DFT results

ordered ZrTe0.25Se0.75 (Pmm2)
functional: DFT (r2SCAN)
remark: doubtful: the cell and its end members may not have kept one structure
mixing energy relative to ZrTe and ZrSe in the Pnma structure: 41.66 meV/atom

ordered ZrTe0.75Se0.25 (Pm)
functional: SevenNet-0 (machine-learned potential)
remark: doubtful: the cell and its end members may not have kept one structure
mixing energy relative to ZrTe and ZrSe in the Pnma structure: 29.65 meV/atom